Calculated properties

* NaLaHf2O6 (Imm2), neutral La-on-Hf antisite, 30-atom cell, from the pure elements: r²SCAN+D3(BJ) (remark: doubtful: it includes the strain energy of another functional's geometry) energy of formation 4.95 eV
* ordered In$_{1.5}$Ga$_{1.5}$S$_{4}$ (Imm2), neutral v$_{In}$ (6-fold site), 28-atom cell, from the pure elements: r²SCAN+rVV10 (remark: doubtful: it includes the strain energy of another functional's geometry) energy of formation 0.27 eV
* SnGe$_{2}$Si$_{4}$ (Imm2), neutral v$_{Sn}$ (next to 4 Si), 28-atom cell, from the pure elements: LDA (remark: doubtful: a label or description may not fit the structure that was computed) energy of formation 1.99 eV
* SnGe5Se5Te (P3m1), neutral Ge-on-Te antisite, 48-atom cell, from the pure elements: r2SCAN (remark: doubtful: it includes the strain energy of another functional's geometry) energy of formation 0.95 eV
* ZnPt$_{2}$Sc (I4/mmm), neutral Pt$_{Zn}$, 32-atom cell, from the pure elements: OFR2 (remark: doubtful: it includes the strain energy of another functional's geometry) energy of formation -0.21 eV
* Al$_{3}$Ga$_{4}$N$_{5}$P$_{2}$ (Cm), neutral v$_{N}$ (site 5 of 5), 28-atom cell, from the pure elements: r2SCAN energy of formation 3.55 eV
* ordered NbAs$_{0.25}$P$_{0.75}$ (Pmm2), neutral v$_{Nb}$ (site 6 of 6), 32-atom cell, from the pure elements: optB88-vdW (remark: doubtful: it includes the strain energy of another functional's geometry) energy of formation 4.12 eV
* Sn$_{5}$In$_{4}$ (I4/mmm), neutral v$_{Sn}$ (next to 8 In and 4 Sn), 27-atom cell, In-rich: PET-OMat-S (machine-learned potential) energy of formation 0.31 eV